Calculated properties

We ran a learned potential, which relaxed it where DFT didn't on the Ba-Ir-Pb compound BaIrPb$_2$ [Cmcm, No. 63] and found that its volume of the structure optimised with an ML potential alone is 26.87 Å^3/atom, its formation energy after relaxation with a machine-learned potential only is -0.329 eV/atom and its ML-potential energy above competing phases at the potential's own optimised structure is 108 meV/atom.
We ran a learned potential, which relaxed it where DFT didn't on CaTi$_2$SiN$_2$ [P$\bar{6}$m2, No. 187] and found that its volume of the structure optimised with an ML potential alone is 12.84 Å^3/atom, its formation energy after relaxation with a machine-learned potential only is -1.125 eV/atom and its ML-potential energy above competing phases at the potential's own optimised structure is 251 meV/atom.
We ran a learned potential, which relaxed it where DFT didn't on CaReH8 [I-4] and found that its volume of the structure optimised with an ML potential alone is 10.08 Å^3/atom, its formation energy after relaxation with a machine-learned potential only is -0.055 eV/atom and its ML-potential energy above competing phases at the potential's own optimised structure is 151 meV/atom.
We ran a learned potential, which relaxed it where DFT didn't on PtBeSi [Fmmm] and found that its volume of the structure optimised with an ML potential alone is 13.94 Å^3/atom, its formation energy after relaxation with a machine-learned potential only is -0.292 eV/atom and its ML-potential energy above competing phases at the potential's own optimised structure is 252 meV/atom.
We ran a learned potential, which relaxed it where DFT didn't on calcium scandium bismuth telluride (CaScBiTe) [P3m1, No. 156] and found that its volume of the structure optimised with an ML potential alone is 29.44 Å^3/atom, its formation energy after relaxation with a machine-learned potential only is -1.227 eV/atom and its ML-potential energy above competing phases at the potential's own optimised structure is 111 meV/atom.
When tantalum niobium rhodium hydride (TaNbRhH$_2$) [P4/nmm, No. 129] is calculated with a learned potential, which relaxed it where DFT didn't, the volume of the structure optimised with an ML potential alone is 10.75 Å^3/atom, the formation energy after relaxation with a machine-learned potential only is -0.313 eV/atom and the ML-potential energy above competing phases at the potential's own optimised structure is 38 meV/atom.
We ran the learned potential PET-MAD, at its own relaxed structure and not DFT's on the Zr-Pd-Bi compound Zr$_2$Pd$_2$Bi [P4/mbm, No. 127] and found that its volume of the structure optimised with an ML potential alone is 20.00 Å^3/atom, its formation energy after relaxation with a machine-learned potential only is -0.605 eV/atom and its ML-potential energy above competing phases at the potential's own optimised structure is 70 meV/atom.
We ran a learned potential, which relaxed it where DFT didn't on the Ba-Zn-Bi compound Ba$_2$Zn$_3$Bi$_4$ [P4mm, No. 99] and found that its volume of the structure optimised with an ML potential alone is 29.52 Å^3/atom, its formation energy after relaxation with a machine-learned potential only is -0.514 eV/atom and its ML-potential energy above competing phases at the potential's own optimised structure is 34 meV/atom.